Computed values

Compound & Space group & Functional & R(450 nm) [%] & R(550 nm) [%] & R(633 nm) [%] & R(650 nm) [%] \\
\hline
CdSnGeAsP & #1 & r2SCAN & 45 & 45 & 46 & 46 \\
Tl$_{2}$Po$_{5}$ & #12 & r2SCAN+rVV10 & 54 & 53 & 59 & 59 \\
BaYPt & #129 & r2SCAN & 39 & 35 & 47 & 49 \\
BaMgZn$_{2}$Ge$_{2}$ & #164 & r2SCAN & 54 & 52 & 49 & 48 \\
La$_{2}$ZnP$_{4}$ & #115 & r2SCAN & 35 & 31 & 32 & 33 \\
La$_{3}$PtAg$_{2}$ & #65 & r2SCAN & 45 & 53 & 49 & 49 \\
Ru2HfSn & P4/mmm & r2SCAN & 45 & 45 & 45 & 44 \\
ScMgAl2 & P4/mmm & r2SCAN & 58 & 59 & 60 & 60 \\
Hf2Ni2Ga & Cmmm & r2SCAN & 46 & 50 & 53 & 53 \\
Sm$_{2}$RuGe$_{2}$ & #12 & r2SCAN & 44 & 44 & 45 & 46 \\
Sr$_{2}$AuIn$_{7}$ & #99 & r2SCAN & 63 & 62 & 61 & 61 \\
Sc$_{4}$NiRu$_{2}$ & #166 & r2SCAN & 44 & 49 & 52 & 54 \\